Calculated properties

At the r2SCAN meta-GGA level, migration of the magnesium interstitial in monoclinic HfO2 (path: the lowest for long-range travel within one plane, charge +2) (remark: a rival form or path lies close; not checked against measurements) shows a lowest eigenvalue of the saddle-point elastic dipole tensor relative to the orientation-averaged ground state (positive for lattice expansion) of 8.2 eV, an intermediate principal value of the saddle-point elastic dipole tensor relative to the orientation-averaged ground state (positive = expansive) of 15.4 eV and a largest eigenvalue of ΔPij = Pij(saddle) − ⟨Pij(ground state)⟩ averaged over orientations (positive for lattice expansion) of 20.4 eV.
At the GGA-PBEsol level, the band of the Si-H stretch of SiH bonded to three Si (one mode per cell) at the reacting site after the step SiH4(g) → SiH3* + H* (at two bonded surface atoms (bare Si and bare Si)) on otherwise hydrogen-terminated Si(110) surface (simulation cell of 1.3 nm²) (remark: the product may have lower forms) shows a mean bond distance of the stretching bonds of 1.510 Å.
At the r2SCAN ΔSCF on r2SCAN+rVV10 geometries level, a C atom (bonded to 3 H and In; C-In 2.18 Å) of intact adsorbed (3-dimethylaminopropyl)dimethylindium on bare amorphous InGaZnO4 (coverage 0.86 per nm²) (remark: not checked against measurements; one small patch, and a learned potential made the glass; partly dissociated, with a bond stretched by over 18%; at best metastable, as a reacted form is lower) shows a core-level C 1s binding-energy shift (relative to C bonded to 3 H and In in gaseous InMe2(dmp)) of 1.54 eV, an initial-state part of the C 1s shift (relative to C bonded to 3 H and In in gaseous InMe2(dmp)) of 2.73 eV and a final-state (screening) part of the C 1s shift (relative to C bonded to 3 H and In in gaseous InMe2(dmp)) of -1.19 eV.
According to r2SCAN+rVV10, wz-AlN with a cation-site Sc concentration of 8.33% ((0001) film, biaxial strain ε = -2%, one Al44Sc4N48 quasirandom cell, no domain walls) (remark: not checked against measurements) has a second-order elastic constant C11 of 411 GPa, a second-order elastic constant C12 of 170 GPa, a second-order elastic constant C13 of 122 GPa, a second-order elastic constant C33 of 388 GPa and a second-order elastic constant C44 of 105 GPa.
According to optB88-vdW//rev-vdW-DF2, c-CCH(O)CHCHCHCH/Rh(211) (remark: the same calculation in rev-vdW-DF2 missed its lab check) has a formation energy taking H2O(g), CH4(g) and H2(g) as reference states of 5.71 eV.
At the RPBE level, an Al3≡N• dangling bond near the Al2O3/Al0.25Ga0.75N(0001) interface (1.1 Å into the Al0.25Ga0.75N from interface 2, the N face, (000-1), of Al0.25Ga0.75N against Al2O3, total charge 0, reaction: N• + H2 → N-H + H) (remark: one path at one site in one model; the H2 is bound to the site; the released atom ends up bonded, not free; a doubtful saddle; no saddle lies above both ends; not checked against measurements) shows a reverse reaction barrier of 0.60 eV.
At the rev-vdW-DF2 level, c-CH2CH2CH2CH2CH2CH/Ir(111) (remark: this method missed its lab check) shows an E_form using CH4 gas and H2 gas as references of 3.49 eV.
According to transition-state theory on r2SCAN+rVV10, the reaction triazole → C2H2N3* + H* (by C-H scission; triazole = 1,2,4-triazole) on bare Cu(111) surface (0.88 nm² slab cell, gas phase at 10 Pa) (remark: this method missed its lab check on sticking probabilities; with estimated vibrations) has a log10 of the prefactor of the reaction from the adsorbed state in s⁻¹ at 250 °C of 12.5 and a log10 k_fwd (k_fwd in s⁻¹, adsorbed reactant) at 250 °C of 3.4.
At the transition-state theory on r2SCAN+rVV10 level, the reaction Si (adatom) + Ga (top layer) → Si (top layer) + Ga (adatom) (an adatom's exchange into the top layer) on clean GaN(11-20) (1.14 nm² cell) (remark: not checked against measurements; its electronic state is in doubt) shows a decadic logarithm of the kinetic constant for passing over the barrier, k in s⁻¹, at 700 °C of 8.3, a decadic logarithm of the kinetic constant for passing over the barrier, k in s⁻¹, at 900 °C of 9.1 and a decadic logarithm of the kinetic constant for passing over the barrier, k in s⁻¹, at 1100 °C of 9.6.
According to CCSD(T)//ωB97X-D3(BJ), the gas-phase ion-pair formation e⁻ + Ir(CO)(CNMe) → Ir(CNMe)⁻ + CO⁺ + e⁻ (CNMe: methyl isocyanide) (remark: not checked against measurements; includes a large, rough spin-orbit shift) has an Eth (thermochemical, 0 K) of 15.09 eV.
At the optB88-vdW//rev-vdW-DF2 level, the reaction BBB* → B2* + B* on Al/Ni-terminated NiAl(110) (remark: the same calculation in rev-vdW-DF2 missed its lab check; the saddle has no imaginary mode on a rigid slab; the surface itself rearranges) shows a barrier height from the adsorbed reactant to the transition state of 1.14 eV.
According to r2SCAN ΔSCF on r2SCAN+rVV10 geometries, a Cl atom (in Cl2Ti; bonded to Ti; accepting an H bond from O; one of 2 alike) of the adsorbed product of the step O-H* + O-TiCl3* → (O)2TiCl2* + HCl (earlier: TiCl4 binds at O-H and loses Cl as HCl) on hydroxylated anatase TiO2(001), with 4.7 terminal OH per nm² (coverage 0.78 per nm²) (remark: not checked against measurements; the real surface's full reconstruction is left out; the product may have lower forms) has a Cl 2p3/2 core-electron binding energy shift (ΔCEBE) relative to Cl bound to Ti in an isolated TiCl4 molecule of -1.60 eV, an initial-state component of the Cl 2p3/2 binding energy shift with respect to Cl bound to Ti in gaseous TiCl4 of -0.56 eV and a Cl 2p3/2 final-state shift (screening part only) vs. Ti-bonded Cl in TiCl4(g) of -1.04 eV.
At the r2SCAN+rVV10 level, the band of the twist of CH2 bonded to C and Si (mixed with the rock of CH3 bonded to C; the lower in wavenumber of 2 such; one mode per cell) at the reacting site after the step O-H* + Si(nPr)(OMe)3 → O-Si(nPr)(OMe)2* + MeOH on amorphous SiO2 with 4.1 OH per nm² (1.5 nm² cell) (remark: such values missed their lab check in r2SCAN+rVV10; one small patch, and a learned potential made the glass; the product may have lower forms) shows an ω_harm of 1014 1/cm.
According to CCSD(T)//ωB97X-D3(BJ), the gas-phase dissociative electron attachment e⁻ + MgCp(SH) → Mg(SH) + Cp⁻ (remark: not checked against measurements) has an Eth (thermochemical, 0 K) of 1.86 eV.
At the RPBE level, adsorbed H atom on the bare (10-10) surface of ruthenium (1.09/nm² coverage) shows a d_min(H_ads-Ru_surf) of 1.87 Å.
According to r2SCAN meta-GGA, an O atom (bonded to 1 In, 1 Ga and 1 Zn; 3.53 Å from the defect) at interstitial H (charge +1; as a hydroxyl; nearest metals Zn at 2.4 Å, In at 2.5 Å, In at 2.7 Å, Ga at 3.0 Å and In at 3.0 Å) in amorphous In-Ga-Zn-O (In:Ga:Zn = 3:1:2) (remark: such values missed their lab check; a learned potential made the glass) has a C_Q(¹⁷O) of 4.71 MHz and an asymmetry parameter η of the electric field gradient tensor of 0.41.
At the PBE0-D3(BJ) level, the gas-phase reaction Al(C2H5)2(dmap) → Al(C2H5)2 + dmap (dmap: 1-dimethylamino-2-propoxide) (remark: not checked against measurements) shows a ΔrH(298 K) of 541.3 kJ/mol and a ΔrS(298 K, 1 bar) of 233 J/(mol K).
According to transition-state theory on r2SCAN+rVV10, the reaction O-H* + MoCl5 → O-MoCl4* + HCl at a full inhibitor layer of butylphosphonic acid (bound by BuPO3H2 + OH* → PC4H10O3* + H2O; 1.4 per nm²) on amorphous WO3 with 4.1 × 10¹⁴ OH/cm² (model of W native oxide) (1.46 nm² slab cell, gas phase at 10 Pa) (remark: not checked against measurements; from a constrained structure, not a true saddle; one patch of a glass that a learned potential made; the products lie above the transition state; with estimated vibrations) has a log10 of the prefactor of the reaction from the adsorbed state in s⁻¹ at 400 °C of 13.2 and a log10 k_fwd (k_fwd in s⁻¹, adsorbed reactant) at 400 °C of 5.2.
At the binary-encounter-Bethe (BEB) theory on Hartree-Fock orbitals with an ωB97M-V threshold level, gaseous Sn(NHMe)(NEtMe) (name: (ethylmethylamido)(methylamido)tin) (remark: not checked against measurements) shows a Maxwellian electron-impact ionization rate coefficient at Te = 2 eV of 1.4e-15 m³/s, a Maxwellian electron-impact ionization rate coefficient at Te = 3 eV of 7.7e-15 m³/s, a Maxwellian electron-impact ionization rate coefficient at Te = 5 eV of 3.7e-14 m³/s and a Maxwellian electron-impact ionization rate coefficient at Te = 10 eV of 1.6e-13 m³/s.
At the TASK level, Ge1 Sc1 (No. 63) (remark: not checked against measurements) shows a ρλ along the a axis at constant λ of 49.6 ×10⁻¹⁶ Ω m², a ρ₀λ product along b (constant mean free path approximation) of 30.6 ×10⁻¹⁶ Ω m², a ρλ along the c axis at constant λ of 7.47 ×10⁻¹⁶ Ω m² and a ρλ averaged over directions at constant λ of 16.1 ×10⁻¹⁶ Ω m².
At the ωB97M-V//ωB97X-D3(BJ) level, the gas-phase ion-pair formation e⁻ + AlH(NHtBu) → AlH⁻ + NHtBu⁺ (rearranged) + e⁻ (remark: not checked against measurements) shows an Eth (thermochemical, 0 K) of 7.50 eV.
According to r2SCAN+rVV10, layered hexagonal GaN doped with 16.7 cat% Sc, held flat (film constrained in plane to the (0001) net of the wurtzite phase, equibiaxial strain +3%, alloy modeled by one Ga40Sc8N48 SQS) has a V per cation of 22.58 Å^3, a ratio of the c to the a lattice parameter of 1.410 and an in-plane film stress, averaged over the two in-plane directions (tensile > 0) of -5.5 GPa.
At the transition-state theory on r2SCAN+rVV10 level, bis(ethylcyclopentadienyl)ruthenium adsorbed on a full inhibitor layer of isopropanol (bound by iPrOH → C3H7O* + ½ H2; 5.0 per nm²) on TiN(100) (clean surface) (supercell area of 1.78 nm²) (remark: not checked against measurements; its electronic state is in doubt; with estimated vibrations) shows a log10 of the rate constant for non-dissociative desorption in s⁻¹ at 150 °C of 12.7.
According to HSE06 ΔSCF on r2SCAN geometries, a complex of a substitutional boron impurity at the silicon site and a substitutional phosphorus impurity at the silicon site in sinoite (Si2N2O) (charge 0, atom: O with 1 P at 1.48 Å, 1.5 Å from the defect) (remark: such values missed their lab check) has an O 1s binding energy shift with respect to the pristine bulk of -1.55 eV.
At the r2SCAN meta-GGA level, wurtzite-structure AlN containing 4.17 at.% magnesium and 4.17 at.% tin relative to total cations (cell and ions relaxed to zero stress, single Al44Mg2Sn2N48 SQS cell) shows a clamped static relative permittivity perpendicular to the c axis of 7.96 and an εzz (static, z ∥ c) at constant strain of 9.44.
According to r2SCAN+rVV10//rev-vdW-DF2, SiF-covered Co/Si-terminated CoSi(100) (A = 1.17 nm²) (remark: not checked against measurements; lies above a mixture of thinner and denser layers in rev-vdW-DF2; the slab's lower magnetic state isn't used) has a mean formation energy per adsorbate at 13.7 per nm², referenced to HF(g), SiH4(g) and H2(g) of -1.45 eV.
According to LAK on r2SCAN geometries, a Ga atom (neighbours O at 1.83, 1.88, 1.91, 1.92 and 2.09 Å; nearest metal Ga at 2.80 Å; 4.61 Å from the defect) at an O vacancy (charge +1; the missing O was bonded to 3 Ga; nearest metals Ga at 1.9 Å, Ga at 2.3 Å, Ga at 2.5 Å, Ga at 2.7 Å and Ga at 2.9 Å) in non-crystalline Ga2O3 (remark: a learned potential made the glass; the structure isn't a minimum in HSE06; this form is never the stable one in HSE06) has a site-projected s spin magnetisation (PAW sphere) of 0.006 electrons, a p-projected spin density integrated over the atomic PAW sphere of 0.006 electrons and a nd↑ − nd↓ in the atom's PAW sphere of 0.001 electrons.
According to r2SCAN+rVV10, Gd/Ta co-doped tetragonal Hf0.5Zr0.5O2 (P42/nmc) with 12.5% Gd and 12.5% Ta on the cation sites (cell and ions relaxed to zero stress, single Hf12Zr12Gd4Ta4O64 SQS cell) has a Gd effective coordination number of 7.8, an average bond length of Gd of 2.343 Å, a Hf effective coordination number of 6.8, an average bond length of Hf of 2.148 Å, a Zr effective coordination number of 6.6 and an average bond length of Zr of 2.149 Å.
At the HSE06 ΔSCF on r2SCAN geometries level, a complex of a substitutional fluorine impurity at the nitrogen site and an interstitial fluorine atom in wurtzite GaN (charge +1, atom: Ga with 3 N at 1.90 to 1.91 Å and 1 F at 1.93 Å, 1.9 Å from the defect) (remark: such values missed their lab check, which had only other elements) shows a Ga 2p binding energy shift with respect to the pristine bulk of 1.05 eV.
According to HSE06 on r2SCAN geometries, an O atom (bonded to 3 Ga; 3.94 Å from the defect) at interstitial H (charge -1; as H on metal; nearest metals In at 1.8 Å, Ga at 2.1 Å, In at 2.3 Å, Ga at 3.3 Å and In at 3.4 Å) in amorphous In-Ga oxide (In:Ga = 1:1) (remark: such values missed their lab check; a learned potential made the glass; usually not the lowest form at this charge) has a C_Q(¹⁷O) of 5.94 MHz.
According to r2SCAN meta-GGA, O vacancy in a-In2O3 (remark: a learned potential made the glass; not checked against measurements; the RPA puts such levels lower in energy; some of its traps are shallow in r2SCAN, and may ionise in a larger cell) has a σ over samples of E(+2/0), each charge state at its most stable site of 0.10 eV.
At the RPBE//rev-vdW-DF2 level, SiN adsorbed on Mo(110) (remark: the same calculation in rev-vdW-DF2 missed its lab check) shows a formation energy taking NH3(g), SiH4(g) and H2(g) as reference states of -0.99 eV.